Calculated properties

Compound; System; Method; Remark; Principal ⁶⁹Ga hyperfine value (smallest in size) [MHz]; Principal ⁶⁹Ga hyperfine value (middle in size) [MHz]; Principal ⁶⁹Ga hyperfine value (largest in size) [MHz]
wurtzite gallium nitride; N–Mn defect pair (N(i)–Mn(Ga)), charge -1, spin 2, about Cs symmetry, nucleus: Ga with 4 N at 1.89 to 1.96 Å, 3.21 Å from the atom with the most spin, mean of 2 alike; hybrid DFT (HSE06); the isotropic part lacks core polarization; 7.65; 8.51; 9.55
beta-gallium oxide; vacancy–S defect pair (V(Ga)–S(O)), charge 0, spin 1/2, on the Ga site with 4 O at a mean 1.84 Å and the O site with 3 Ga at a mean 1.87 Å, about C1 symmetry, nucleus: Ga with 3 O at 1.83 to 1.87 Å and 1 S at 2.30 Å, 2.3 Å from the atom with the most spin; hybrid DFT (HSE06); "a lower, rearranged state exists; the isotropic part lacks core polarization"; -63.1; -70.8; -73.8